KScTi2O6 (C2/c); r2SCAN+D3(BJ)-ATM; formation energy: -3.21 eV per atom
BaMgAu₂Ga (No. 119); HSE (remark: doubtful: it includes the strain energy of another functional's geometry); formation energy: -0.59 eV per atom
Zr₄PtSi (No. 124); HSE (remark: doubtful: it includes the strain energy of another functional's geometry); formation energy: -0.83 eV per atom
TiVS₂ (No. 162); WC (remark: doubtful: it includes the strain energy of another functional's geometry); formation energy: -1.30 eV per atom
ordered Zn₀.₅Cd₀.₅N₆ (No. 1); PET-OMAD-S (machine-learned potential); formation energy: 0.31 eV per atom
MgYCo4 (F-43m); LAK (remark: doubtful: it includes the strain energy of another functional's geometry); formation energy: -0.05 eV per atom
ScNb₂Si₂ (No. 127); DFT-LDA (remark: doubtful: it includes the strain energy of another functional's geometry); formation energy: -0.77 eV per atom
BaSrSb2O7 (Amm2); MACE-MPA-0 (machine-learned potential); formation energy: -2.15 eV per atom